Calculated properties

formula  case  method  remark  result
a shorted capacitor of polar (Pca21) ZrO2 (001) between W(110) electrodes  8 cation planes thick, bcc W strained to fit the film, abrupt single-domain model, polarization counted from cubic fluorite, with 1/2 O removed for each outermost cation at its top interface, polarized toward the top interface, at the interface that the polarization points away from  r2SCAN+rVV10  not checked against measurements  areal density of O(film)–W(electrode) contacts 17.5 per nm²; minimum d(O–W) across the interface (film O, electrode W) 2.04 Å; average contact length d_avg from oxygen in the film to tungsten in the electrode 2.16 Å; areal density of Zr(film)–W(electrode) contacts 28.8 per nm²; minimum d(Zr–W) across the interface (film Zr, electrode W) 2.98 Å; average contact length d_avg from zirconium in the film to tungsten in the electrode 3.45 Å
ring cyclo[C(CH₃)CH(SiI₂)CHCHCH] going to MeCp plus SiI₂, all adsorbed, on the Sc/Si-terminated ScSi(010) facet (axes c < a < b)  -  harmonic transition-state theory on RPBE//rev-vdW-DF2  a reactant or product has no intact minimum  log₁₀ of the forward rate constant kf (s⁻¹) at 200 °C 9.9; log₁₀ of the forward rate constant kf (s⁻¹) at 300 °C 10.5; log₁₀ of the forward rate constant kf (s⁻¹) at 400 °C 10.9